Cs2KI3, (11-20) surface slab, film thickness ~10 Å, {110}-oriented with respect to the parent cubic axes, Na in place of the outermost Cs; r²SCAN; electron affinity: 2.08 eV
(110)-oriented In2NAs surface in Pmc21, 6.7 Å thick layer; PBEsol; electron affinity: 4.31 eV
InAlS3, Se substituting for S (site 1 of 3) in a sheet, 1 in 24; GAM; electron affinity: 4.47 eV
GeI2 in P-3m1, two-dimensional crystal, 2-layer; HSE12s; electron affinity: 3.62 eV
(001)-oriented CdSe surface in P42/mnm, 10.8 Å thick layer; N12; electron affinity: 4.11 eV [experiment: CdSe (hexagonal, P63mc): electron affinity 4.95 eV]
(11-20)-oriented ilmenite-type ZnSiO3 surface in R-3, 9.5 Å thick layer; HISS; electron affinity: 3.16 eV
(010)-oriented TbSeO3Cl surface in Pnma, 3.5 Å thick layer; PBEsol; electron affinity: 4.86 eV
ZrSnS4, neutral S-on-Sn antisite (S_{Sn}) in a sheet, periodic cell with 36 atoms; r²SCAN (remark: doubtful); electron affinity: 5.43 eV
(11-20)-oriented K3Na3Bi2 surface in P3m1, 14.1 Å thick layer; LDA; electron affinity: 2.85 eV
FrLiHgSe2 in I-4m2, (100) surface, 6.6 Å film; r²SCAN; electron affinity: 3.44 eV
(100)-oriented AgZn2AlSe4 surface in I-42m, 11.5 Å thick layer; PBEsol; electron affinity: 4.68 eV
CaO4Cl2, neutral O vacancy (V_{O}) in a sheet, periodic cell with 28 atoms; optB88-vdW (remark: doubtful); electron affinity: 2.67 eV
NiSiSe, (100) surface slab, thickness ≈ 8 Å, Te substituted for the outermost Se; MGGAC; electron affinity: 4.73 eV
SiAsS, neutral As vacancy (V_{As}) in a sheet, periodic cell with 36 atoms; HSE06; electron affinity: 4.67 eV
ZrPtSSe3 in Cm, two-dimensional crystal, 2-layer; r2SCAN+rVV10 (remark: doubtful); electron affinity: 4.87 eV
(010)-oriented PbN3Br surface in Pnma, 6.3 Å thick layer; r²SCAN; electron affinity: 3.53 eV
(100)-oriented Y2Sc2AlN5 surface in C2/m, 14.1 Å thick layer; HISS; electron affinity: 2.59 eV
Sn2NiF6 in P-3, two-dimensional crystal, 1-layer; PBEsol+SOC; electron affinity: 5.05 eV
Na2CuF4 in P21/c, (010) surface, 9.2 Å film; PBEsol; electron affinity: 4.36 eV
(110)-oriented In2PBi surface in I-42d, 8.9 Å thick layer; LDA; electron affinity: 4.08 eV
CuBiO3 in P21/c, (001) surface, 8.4 Å film; r²SCAN; electron affinity: 4.88 eV
(010)-oriented BaBi2O6 surface in Fddd, 4.0 Å thick layer; optPBE-vdW; electron affinity: 5.35 eV
HfSn2S2Se4, sheet; HSE06; electron affinity: 5.34 eV
In3GaTe4, two-dimensional crystal; PBEsol (remark: doubtful); electron affinity: 4.01 eV